Calculated properties

Task: estimate the GGA-PBEsol result for a-Ta54Si36C10 (liquid-quenched) (remark: a learned potential made the glass).
Answer: shortest distance from C to the nearest C 2.51 Å, shortest distance from C to the nearest Si 1.89 Å, shortest distance from C to the nearest Ta 2.03 Å, shortest distance from Si to the nearest Si 2.29 Å, shortest distance from Si to the nearest Ta 2.40 Å and shortest distance from Ta to the nearest Ta 2.62 Å

Q: What does GGA-PBEsol give for randomly distributed C_Si substitutional defects in NiSi2 [Fm-3m] (9% of Si sites, equivalent to 5.8 per 100 total lattice sites) (remark: many defects may have changed form on relaxing)?
A: The shortest distance from C to the nearest C is 2.80 Å, the shortest distance from C to the nearest Ni is 1.86 Å, the shortest distance from C to the nearest Si is 1.83 Å, the shortest distance from Ni to the nearest Ni is 2.40 Å, the shortest distance from Ni to the nearest Si is 2.15 Å and the shortest distance from Si to the nearest Si is 2.40 Å.

Q: What does GGA-PBEsol give for randomly distributed C_N substitutional defects in Mo2N [I41/amd] (9% of N sites, equivalent to 3.1 per 100 total lattice sites) (remark: the perfect host distorts too; even the perfect host changes shape in PBEsol, so it may not keep this structure)?
A: The shortest distance from C to the nearest C is 2.86 Å, the shortest distance from C to the nearest N is 2.81 Å, the shortest distance from C to the nearest Mo is 2.09 Å, the shortest distance from N to the nearest N is 2.77 Å, the shortest distance from N to the nearest Mo is 2.09 Å and the shortest distance from Mo to the nearest Mo is 2.69 Å.

Task: estimate the GGA-PBEsol result for a random distribution of interstitial carbon in CoSi [P213] (defect-to-lattice-site ratio 3.1:100) (remark: the interstitials may not be on their most stable site).
Answer: shortest distance from C to the nearest C 2.43 Å, shortest distance from C to the nearest Co 1.82 Å, shortest distance from C to the nearest Si 1.84 Å, shortest distance from Co to the nearest Co 2.41 Å, shortest distance from Co to the nearest Si 2.19 Å and shortest distance from Si to the nearest Si 2.53 Å

Task: estimate the GGA-PBEsol result for a random distribution of interstitial carbon in NiSi [Pnma] (concentration of 6.2 per 100 lattice sites, initially placed at the site identified by a DFT search) (remark: the interstitials may not be on their most stable site; a cell changed shape, which a film might not allow; not fully relaxed).
Answer: shortest distance from C to the nearest C 2.99 Å, shortest distance from C to the nearest Ni 1.88 Å, shortest distance from C to the nearest Si 1.80 Å, shortest distance from Ni to the nearest Ni 2.49 Å, shortest distance from Ni to the nearest Si 2.17 Å and shortest distance from Si to the nearest Si 2.45 Å

Task: estimate the GGA-PBEsol result for a random distribution of interstitial carbon in Al2Cu [I4/mcm] (defect-to-lattice-site ratio 11.9:100).
Answer: shortest distance from C to the nearest C 3.14 Å, shortest distance from C to the nearest Cu 2.18 Å, shortest distance from C to the nearest Al 1.93 Å, shortest distance from Cu to the nearest Cu 2.38 Å, shortest distance from Cu to the nearest Al 2.32 Å and shortest distance from Al to the nearest Al 2.52 Å

Q: What does GGA-PBEsol give for randomly placed C atoms on N sites in TaN [Fm-3m] (5.8 per 100 lattice sites, or 12% of the N sites) (remark: the perfect host distorts too)?
A: The shortest distance from C to the nearest C is 3.01 Å, the shortest distance from C to the nearest N is 2.92 Å, the shortest distance from C to the nearest Ta is 2.12 Å, the shortest distance from N to the nearest N is 2.83 Å, the shortest distance from N to the nearest Ta is 2.10 Å and the shortest distance from Ta to the nearest Ta is 2.77 Å.

Q: What does GGA-PBEsol give for a random distribution of interstitial carbon in AlRh [Pm-3m] (defect-to-lattice-site ratio 11.8:100) (remark: a cell changed shape, which a film might not allow; not fully relaxed)?
A: The shortest distance from C to the nearest C is 2.54 Å, the shortest distance from C to the nearest Al is 1.85 Å, the shortest distance from C to the nearest Rh is 1.88 Å, the shortest distance from Al to the nearest Al is 2.53 Å, the shortest distance from Al to the nearest Rh is 2.39 Å and the shortest distance from Rh to the nearest Rh is 2.67 Å.